Calculated properties

Task: estimate the G0W0@r2SCAN + r2SCAN+rVV10 relaxation energies result for Nb on Ge's site in cristobalite-like GeSe2 [I-42d] (remark: less sure for a partly filled d or f shell; not converged with the cell's size; not checked against measurements).
Answer: trap level Et − Ev (+/0) 1.05 eV

Task: estimate the HISS result for Hᵢ-S_O in monoclinic HfO₂ [P2₁/c] (on the O site with 3 Hf neighbours at a mean 2.08 Å, net spin 1 μB at charge 0 and 0 μB at charge -1) (remark: one charge is never the lowest (negative U); this method missed its lab check).
Answer: trap level Et − Ev (0/−) 3.35 eV and trap depth Ec − Et (0/−) 3.23 eV